## CaTi2O4 in Cmcm, No. 63, Mn_Ti, 1 out of 12
r2SCAN+rVV10 results
density of states within about 0.4 eV of the Fermi level: 0.314 states/eV per atom
spin polarisation near the Fermi level: -20.07 %
net spin moment of the cell: 3.011 μB
largest spin moment on one atom: 4.129 μB

## Sc4GeS2 in P21/m, No. 11, V_Sc (q = 0) (next to 2 Ge, 3 S and 1 Sc), 28-atom host supercell
DFT-PBEsol results
density of states within about 0.4 eV of the Fermi level: 0.638 states/eV per atom

## NbTi2SiC4 in Pm, No. 6
r2SCAN+SOC results
remark: doubtful: the cells may differ in a second way, such as a distortion that only some of them made, so their differences needn't come from the stated change
density of states within about 0.4 eV of the Fermi level: 0.361 states/eV per atom

## TiFeO4 in I-4m2, No. 119, Co_Fe, 1 out of 5
DFT (LDA) results
density of states within about 0.4 eV of the Fermi level: 0.474 states/eV per atom
spin polarisation near the Fermi level: -49.11 %
net spin moment of the cell: 12.42 μB
largest spin moment on one atom: 2.469 μB

## CoAuIn3 in P3m1
DFT-PBEsol results
remark: doubtful: the average over energy may be far from the value at the Fermi level itself, and can even change the other way
density of states within about 0.4 eV of the Fermi level: 0.399 states/eV per atom

## Ti3NbN in Pm-3m, No. 221, V_N (q = 0), 35-atom host supercell
DFT-HSE06 results
density of states within about 0.4 eV of the Fermi level: 0.522 states/eV per atom

## anti-CdI2-type ditantalum carbide, Ga_Ta, 16.7% Ga-doped
DFT-PBEsol results
density of states within about 0.4 eV of the Fermi level: 0.382 states/eV per atom

## TiSn2PtSe8 in P2/m, No. 10, Pt_Se (q = 0) (next to 2 Sn and 1 Ti), 24-atom host supercell
rev-vdW-DF2 results
density of states within about 0.4 eV of the Fermi level: 0.259 states/eV per atom

## Ta2Mo in C2/m, W substituting for Mo, 1 in 12
OFR2 results
density of states within about 0.4 eV of the Fermi level: 0.871 states/eV per atom

## MgScSe2 in P-3m1, No. 164
r2SCAN+D3(BJ) results
density of states within about 0.4 eV of the Fermi level: 0.342 states/eV per atom

## Ba2Au4Zn3Ga in P-4m2, No. 115, V_Zn (q = 0) (5-fold site), 30-atom host supercell
DFT-HSE06 results
density of states within about 0.4 eV of the Fermi level: 0.374 states/eV per atom

## Ta in Im-3m
DFT-PBEsol results
density of states within about 0.4 eV of the Fermi level: 1.308 states/eV per atom

## TiCu2Al in Fm-3m, No. 225, vanadium atom occupying a Ti lattice site, 25% V-doped
DFT-HSE06 results
density of states within about 0.4 eV of the Fermi level: 0.285 states/eV per atom
spin polarisation near the Fermi level: 12.84 %
largest spin moment on one atom: 2.587 μB

## LaYIrZn in F-43m, No. 216, Ba_La, 1 out of 8
DFT-HSE06 results
density of states within about 0.4 eV of the Fermi level: 0.460 states/eV per atom

## CaRh6As4 in P-6m2, No. 187, H_i (q = 0), 33-atom host supercell
DFT-HSE06 results
density of states within about 0.4 eV of the Fermi level: 0.342 states/eV per atom

## Au10Zn2Bi in P-1, No. 2
DFT-PBEsol results
density of states within about 0.4 eV of the Fermi level: 0.349 states/eV per atom

## TiMo3Si2C6 in P3m1, No. 156
DFT-PBEsol results
density of states within about 0.4 eV of the Fermi level: 0.423 states/eV per atom

## Pd13Si2 in P-1, No. 2
WC results
density of states within about 0.4 eV of the Fermi level: 0.851 states/eV per atom

## PtRh5Al6 in Cmmm, No. 65
DFT-PBEsol results
density of states within about 0.4 eV of the Fermi level: 0.315 states/eV per atom

## ordered Mg0.5Zn2.5BN3 in I4/mmm, No. 139
DFT-PBEsol results
density of states within about 0.4 eV of the Fermi level: 0.051 states/eV per atom
energy of mixing from Mg3BN3 and Zn3BN3 in the P4/mmm structure: -16.66 meV/atom

## WReSSe3 in Pmn21, No. 31
HSE06+D3(BJ) results
density of states within about 0.4 eV of the Fermi level: 0.371 states/eV per atom

## HfMn2Pt9 in P4/mmm, No. 123
DFT-r2SCAN results
density of states within about 0.4 eV of the Fermi level: 0.648 states/eV per atom
spin polarisation near the Fermi level: 18.61 %
largest spin moment on one atom: 4.186 μB

## tetragonal yttrium dicarbide in I4/mmm, No. 139
r2SCAN+rVV10 results
density of states within about 0.4 eV of the Fermi level: 0.247 states/eV per atom

## Rh3Co5 in P2/m
DFT-r2SCAN results
density of states within about 0.4 eV of the Fermi level: 0.946 states/eV per atom
spin polarisation near the Fermi level: -59.39 %
largest spin moment on one atom: 2.128 μB

## Mg2Pt5Sb in Pbam, No. 55, He_i (q = 0), 32-atom host supercell
DFT (LDA) results
density of states within about 0.4 eV of the Fermi level: 0.353 states/eV per atom

## Ti2MnIr2NiAl2 in P-4m2, No. 115, V_Ir (q = 0) (site 1 of 2), 32-atom host supercell
DFT (LDA) results
density of states within about 0.4 eV of the Fermi level: 0.650 states/eV per atom

## NiIn2 in Fm-3m, No. 225
DFT-HSE06 results
remark: doubtful
density of states within about 0.4 eV of the Fermi level: 0.318 states/eV per atom

## Ta3CrC4 in P4/mmm, V substituting for Cr, 1 in 4
DFT-PBEsol results
density of states within about 0.4 eV of the Fermi level: 0.421 states/eV per atom
spin polarisation near the Fermi level: 12.12 %
net spin moment of the cell: 4.731 μB
largest spin moment on one atom: 1.701 μB

## CaZr2Pd9 in P4/mmm, Mo substituting for Zr, 1 in 4
DFT-r2SCAN results
density of states within about 0.4 eV of the Fermi level: 0.313 states/eV per atom

## Sr3ScTi2O9 in P-3m1, No. 164, N_O (next to 2 Ti), 1 out of 18
DFT-r2SCAN results
density of states within about 0.4 eV of the Fermi level: 0.308 states/eV per atom

## rhombohedral Bi in R-3m
r2SCAN+D4 results
remark: doubtful
density of states within about 0.4 eV of the Fermi level: 0.151 states/eV per atom

## ordered Hf0.5Zr0.5Ta2MoC3 in Pm, No. 6
DFT-r2SCAN results
density of states within about 0.4 eV of the Fermi level: 0.260 states/eV per atom
energy of mixing from HfTa2MoC3 and ZrTa2MoC3 in the R3m structure: 0.626 meV/atom